DFT results

formula & space group & case & functional & remark & result \\
\hline
NaPdTeO6 & P-31c, No. 163 & - & HSE06 & - & sizes of the largest moments within atomic spheres (O) 0.29 μB; sizes of the largest moments within atomic spheres (Pd) 0.24 μB \\
P63mc PbI2(0001) [4H polytype] on C2/c LaNbO4(22-1) & - & - & r2SCAN+rVV10 with HSE06 band edges & this method missed its lab check & conduction offset (film less substrate) -1.84 eV \\
3R-MoSeS & - & S_Mo center & HSE06 & - & transition level above valence band (0/-1) 0.59 eV; transition level below conduction band (0/-1) 0.78 eV; transition level above valence band (-1/-2) 1.21 eV; transition level below conduction band (-1/-2) 0.17 eV \\
La2CuAlS5 & Cmc21, No. 36 & - & r2SCAN + SOC & - & undoped Seebeck coefficient (600 K) -313 μV/K \\
Ca2Ni4IrSb3 & P-4m2, No. 115 & - & r2SCAN & - & field gradient Vzz (Ir) 2.68 ×10²¹ V/m²; field gradient's asymmetry (Ir) 0.00 \\
CaBi6V4O20 & P-1, No. 2 & Mo_V center, most favourable growth environment for this defect, position 2i, (x, y, z) = (0.06, 0.27, 0.76) & r2SCAN with HSE06 band edges & - & formation energy with Fermi level at valence band top (charge +1) -2.25 eV; formation energy with Fermi level at valence band top (charge -1) 4.68 eV \\
TeSe4 & Cc & electrons & r2SCAN + SOC & The undoped crystal's own electrons and holes change the coefficient by 10 μV/K or more up to 10¹⁸ per cm³ at 600 K and up to 10¹⁹ at 900 K, and the second set's often at heavier doping and lower temperature too. Those values, of which some even have their sign reversed, hang on the gap, and on giving electrons and holes the same relaxation time. r2SCAN usually makes a gap too narrow. HSE06 gives these bands a gap of 1.09 eV & Seebeck coefficient at 900 K (doping 1e+18 per cm³) 100 μV/K \\
Sc3CoIr2Sn3 & P-62m, No. 189 & 193Ir Mössbauer spectrum & r2SCAN & - & quadrupole splitting (Ir) 4.84 mm/s; field gradient Vzz (Ir) 31.4 ×10²¹ V/m²; field gradient's asymmetry (Ir) 0.00 \\
double perovskite Sr2SmSbO6 & - & Sb-site vanadium, optimal growth conditions for forming the defect & r2SCAN with HSE06 band edges & further charges may be stable & formation energy with Fermi level in mid gap 1.53 eV \\
Co3Zn5 & Cmmm, No. 65 & - & r2SCAN + SOC & - & magnetic anisotropy constant 0.23 MJ/m³; magnetic anisotropy energy 0.048 meV per magnetic atom; magnetic anisotropy field 1.1 T; magnetic hardness parameter 0.99; bound on the energy product 59 kJ/m³ \\
Pnma Bi2S3(100)/I-42m Cu2HgGeS4(001) interface & - & - & r2SCAN+rVV10 with HSE06 band edges & this method missed its lab check & conduction offset (film less substrate) -0.73 eV \\
57R-SiC & R3m & electrons & HSE06 + SOC & - & Seebeck coefficient at 900 K (doping 1e+18 per cm³) -606 μV/K; Seebeck coefficient at 900 K (doping 1e+19 per cm³) -409 μV/K; Seebeck coefficient at 900 K (doping 1e+20 per cm³) -228 μV/K; Seebeck coefficient at 900 K (doping 1e+21 per cm³) -100 μV/K \\